Calculated properties

At the HSE06-D3(BJ)//r²SCAN+rVV10 level, the reaction H* + H* → H2(g) (recombinative desorption) at two neighbouring atoms of a step's edge (Si-H and Si-H) on Si(001)-(2×1):H with non-rebonded SB steps (surface cell area 4.73 nm²) (remark: r2SCAN+rVV10 missed its lab check on barriers; a spin crossing wasn't calculated; its electronic state is in doubt) shows a ΔE‡_rev (adsorbed products) of 0.15 eV.